Computed values

According to r2SCAN, ordered Hg0.5Zn0.5Se0.5Te0.5 (space group P3m1, no. 156) has a volume of 28.9 Å³/atom.
According to PBEsol, BiIr4Hf4Sb3 (space group P-43m, no. 215) has a hole mass (harmonic mean over directions) of 0.236 m_e, a shear modulus (Hill average) of 71.93 GPa, a Young's modulus (Hill average) of 188.4 GPa, a highest zone-centre vibration of the computed cell of 198.4 cm⁻¹, an energy of mixing from HfIrSb and HfIrBi in the F-43m structure of 2.357 meV/atom and a Poisson's ratio (Hill average) of 0.309.
According to BEEF-vdW, ZnAl (space group Cm, no. 8) has a density of states within about 0.2 eV of the Fermi level of 0.327 states/eV per atom.
At the r2SCAN level, ordered Sn0.4Ge0.6Se0.4S0.6 (space group Cm, no. 8) shows a mean electron effective mass of 0.23 m_e.
According to r2SCAN, Al2BeTe4 (space group I-4, no. 82) (remark: doubtful) has a mean electron effective mass of 1.12 m_e.
According to PBEsol, CaAg2Zn2 (space group I4/mmm) (remark: without LO-TO splitting) has a highest zone-center phonon frequency of 218 cm-1.
At the HISS level, Ni2Pt3 (space group C2/m, no. 12) shows a calculated band gap of 0.00 eV.
According to r2SCAN, NaLiSrSiO4 (space group I-4) (-3% biaxial strain in the (001) plane) has an energy relative to the unstrained cell of 10.32 meV/atom and a mean in-plane stress, positive in tension of -4.481 GPa.